Simulation summary

La2Zn7Ag (Amm2) by DFT (PBEsol) -> average volume per atom 19.2 A^3/atom